Computed values

At the TASK level, substitutional nitrogen on the carbon site in the vicinity of the polar-face 4H-SiC/SiO2 interface (3.9 Å into the 4H-SiC from interface 1, the Si face, (0001), of 4H-SiC against SiO2, at a site bonded to 4 Si) (remark: one site in one model; the same calculation in HSE06 missed its lab check) shows a transition level above valence band of 4H-SiC (+1/-1) of 2.88 eV.
At the r2SCAN meta-GGA level, substitutional C on the Si site near the Al2O3/4H-SiC(0001) interface (1.0 Å into the 4H-SiC from interface 1, the Si face, (0001), of 4H-SiC against Al2O3, at a site bonded to 3 C + 1 O) (remark: one site in one model; a metastable level in HSE06; includes a wider rearrangement of the stack; not converged with the cell's size; an unsure charge correction; the same calculation in HSE06 missed its lab check) shows a transition level above valence band of 4H-SiC (-1/-2) of 1.22 eV.